crystal; system; theory; remark; ionization potential [eV]
W3S5Te; two-dimensional crystal, +1.5% biaxial strain in its plane; DFT-LDA; doubtful; 5.0
copper(II) fluoride; two-dimensional crystal; DFT (PBEsol); -; 7.5
BiSb3Se3Te3; two-dimensional crystal; rSCAN; -; 5.4
WMoSe4; two-dimensional crystal, +2% biaxial strain in its plane; revTPSS; -; 5.4
CrBr3; sheet; DFT (PBE); -; 6.3
W2S3Se; two-dimensional crystal, +1.5% uniaxial strain along a shortest lattice vector; PBE0@PBE; doubtful; 5.9
GST124; two-dimensional crystal; HSE06@PBE; doubtful; 4.7
tin selenide; two-dimensional crystal; DFT (PBE); -; 4.3
GeSn3O4; two-dimensional crystal; DFT (PBEsol); doubtful; 5.3
Hf2ZrSe6; two-dimensional crystal; HSE06@PBE; -; 5.9
HfTiS4; two-dimensional crystal; revTPSS; -; 6.2
AlBAs2; two-dimensional crystal, on the lattice of AlBP2; PBE+D3(BJ); -; 4.8
PbTaVS6; two-dimensional crystal; DFT (PBEsol); -; 6.1
InSbSe3; two-dimensional crystal; HSE06 hybrid DFT; doubtful; 5.6
LaCl3; sheet; DFT (PBEsol); -; 8.3
indium monotelluride; two-dimensional crystal, on the lattice of InSe; DFT (PBE); -; 5.0
CdSn3O4; two-dimensional crystal; r2SCAN meta-GGA; doubtful; 5.4
gallium telluride; two-dimensional crystal, +1.5% uniaxial strain along a shortest lattice vector; rSCAN; -; 5.6
SnPtSe4; two-dimensional crystal, +1.2% uniaxial strain in its plane, at right angles to a shortest lattice vector; DFT-LDA; -; 5.6
Hf2TeSeS2; sheet; WC; -; 5.6
aluminum monoselenide; two-dimensional crystal, -0.75% uniaxial strain along a shortest lattice vector; DFT-LDA; -; 5.2
In2GaSe3; two-dimensional crystal, +1% uniaxial strain along a shortest lattice vector; WC; -; 5.6
In3SbSe6; two-dimensional crystal; DFT (PBE); doubtful; 5.9
VReTe4; two-dimensional crystal; r2SCAN meta-GGA; -; 4.9
zirconium nitride bromide; two-dimensional crystal, -2% biaxial strain in its plane; DFT-LDA; -; 6.5
zirconium disulfide; two-dimensional crystal, +1.5% uniaxial strain along a shortest lattice vector, other dimensions held; PBE0@PBE; -; 7.4
TiSeTe; two-dimensional crystal, on the lattice of ZrSeTe; r2SCAN meta-GGA; doubtful; 5.2
MoS2; sheet; PBE+D3(BJ); -; 5.9
AgInI2; two-dimensional crystal, +1.6% uniaxial strain along a shortest lattice vector, other dimensions held; DFT (PBE); -; 5.6
ZrSnS4; sheet; r2SCAN meta-GGA; -; 6.9
lead selenide; two-dimensional crystal, +1% uniaxial strain in its plane, at right angles to a shortest lattice vector, other dimensions held; DFT (PBEsol); -; 4.5
HfSn3S8; sheet; DFT (PBE); -; 6.6